Simulation summary

amorphous InGaZnO4 of low density (4.75 g/cm³), In atom (bonded to 5 O; 3.91 Å from the defect) at an O vacancy (charge +2; the missing O was bonded to 3 In; nearest metals In at 2.3 Å, In at 2.5 Å, In at 2.7 Å, Ga at 3.2 Å and Ga at 3.6 Å) by DFT (r2SCAN) (remark: such values missed their lab check, which had only other elements; a learned potential made the glass; the sign means little, as η is near 1) → C_Q(¹¹⁵In) 183 MHz, electric field gradient asymmetry parameter 0.98